Y₅BSe₄ in I4/m, no. 87
functional: r2SCAN-L
D(E) averaged from about 0.4 eV below to about 0.4 eV above EF: 0.350 states/eV per atom

InY₃O in P6₃/mmc, no. 194
functional: DFT (LDA)
D(E) averaged from about 0.4 eV below to about 0.4 eV above EF: 0.838 states/eV per atom

Mo₂VNbB₄ in Amm2, no. 38, Al_B center (site 1 of 3), site fraction 1/12
functional: DFT (PBEsol)
D(E) averaged from about 0.4 eV below to about 0.4 eV above EF: 0.432 states/eV per atom

MoSi2-type Ti2Pd in I4/mmm, Na substituting for Ti, 1 in 18
functional: DFT (r2SCAN)
D(E) averaged from about 0.4 eV below to about 0.4 eV above EF: 0.799 states/eV per atom

1T-NbTe₂ in P-3m1, no. 164, Pb_Nb center, with 11.1% lead
functional: r2SCAN+D3(BJ)
remark: doubtful: the cells may differ in a second way, such as a distortion that only some of them made, so their differences needn't come from the stated change
D(E) averaged from about 0.4 eV below to about 0.4 eV above EF: 0.481 states/eV per atom

In₄RhCa in Pmma, no. 51, Sn_In center (next to 2 Ca, 8 In and 2 Rh), site fraction 1/16
functional: hybrid DFT (HSE06)
D(E) averaged from about 0.4 eV below to about 0.4 eV above EF: 0.187 states/eV per atom

HfTe₃ in P2₁/m, no. 11, vanadium dopant on a Hf site, site fraction 1/8
functional: DFT (r2SCAN)
D(E) averaged from about 0.4 eV below to about 0.4 eV above EF: 0.287 states/eV per atom
degree of spin polarisation around EF: 3.60 %
maximum local spin moment: 1.807 μ_B

In₅RhSc in P4/mmm, no. 123, Y_Sc center, site fraction 1/4
functional: r2SCAN+SOC
D(E) averaged from about 0.4 eV below to about 0.4 eV above EF: 0.321 states/eV per atom